DFT results

compound & space group & case & functional & calculated bandgap [eV] \\
\hline
LaMnSbO6 & P312 & -3% biaxial strain in the (10-10) plane, other dimensions held & PBEsol+DMFT & 2.77 \\
PdTe₅ & P2/m & strained +1.8% in shear between [100] and [010] & HSE06 & 0.00 \\
HgSnS₂ & P6₃mc & - & LDA & 0.28 \\
Rb₂Pb₂S₃ & C2/m & - & HSE06 & 1.91 \\
MgCd2SeTe2 & Cm & at 2 GPa & HSE06 & 2.06 \\
TaNb₂N₅ & Cmc2₁ & - & HSE06 & 1.87 \\
MgPdTe & F-43m & - & HSE06 & 0.00 \\
Heusler TiFe₂Sn & - & strained +3.6% in shear between [001] and [110] & HSE06 & 1.42 \\